First-principles data

formula; symmetry; case; functional; vacuum work function [eV]
orthorhombic YIr2B2; Fddd, no. 70; (0 1 0)-oriented surface, 9.2 Å slab; HSE06; 4.65